Compound; Space group; Case; Method; V/N [A^3/atom]
Ba2BiNbO6; C2/m; +1.6% uniaxial strain along [001]; MACE-MPA-0+D3(BJ) (machine-learned potential); 16.2
cubic AgGa7; Fm-3m, #225; -; r²SCAN; 17.6